Task: estimate the DFT-PBEsol result for the (110) facet of Gd2Ge2O7 (C2/m, no. 12) (16.6 Å slab).
Answer: largest local spin magnetic moment μ_spin 6.859 μ_B

Task: estimate the r²SCAN+D3(BJ) result for Ce_Hf in HfSe3 (P2_1/m, no. 11) (1-in-8 replacement).
Answer: cell parameter a 5.435 Å, unit-cell parameter b 3.776 Å, lattice constant c 9.480 Å, ⟨d⟩ from the doped site to its 8 NNs 2.911 Å and relative change in volume per atom 2.324 %